- WMoS2Se2 (space group Cm), sheet, 2 layers: r²SCAN+D3(BJ) IP 5.4 eV
- (10-10)-oriented wurtzite aluminum nitride surface, 8.1-Å-thick slab: HSE06@PBE IP 6.5 eV; vs experiment: AlN (P63mc): ionisation energy = 9.5 eV (air-exposed epitaxial film, unchanged after sputter and anneal, synchrotron ARUPS)
- (11-20)-oriented Ga2AlN3 surface (space group P3m1, trigonal), 9.5-Å-thick slab: DFT-PBEsol IP 5.8 eV
- Pd2TeSe3 (space group P21), (100) surface, 6.1 Å film: DFT-PBE IP 5.1 eV